Calculated properties

MoSe2O7 (P1) was studied in r2SCAN, where its volume equals 14.8 Å³/atom.
Sc2NCl (R-3m) was studied in r2SCAN, where its volume equals 15.0 Å³/atom.